First-principles data

Au6Zr2Sc (C2/m), point defect Sc_{Zr}^{0}, 27-atom host supercell, chemical potentials taken from the elemental phases by r2SCAN => ΔEf -0.54 eV
ordered MgGa4.5Al0.5 (P4/mmm), point defect v_{Ga}^{0} (site 1 of 4), 24 atoms/cell by vdW-DF2 => DOS within ~0.4 eV of EF 0.394 states/eV per atom